DFT results

Formula; Space group; System; Theory; Remark; Maximum zone-center phonon frequency (no LO-TO splitting) [cm-1]
In3Al2N3P2; R3m; on the lattice of Ga3Al2N3P2; PET-OMat-S (machine-learned potential); without LO-TO splitting; 819